Calculated properties

PBE+D3(BJ) predicts that Zn3Bi2S2Cl8 (C2/m) (-0.5% biaxial strain in the (001) plane) has an atomic volume of 24 A^3/atom.
PBE gives cubic barium zirconium oxide (remark: doubtful) a harmonic mean of the directional hole effective masses of 1.233 mₑ.